DFT results

Calculations on orthorhombic ordered La2Se1.5S1.5 in Pmc2_1 with DFT (LDA) (remark: doubtful: it includes the strain energy of another functional's geometry) yield a ΔE_mix vs. Pnma La2S3 and Pnma La2Se3 of 13.58 meV atom⁻¹.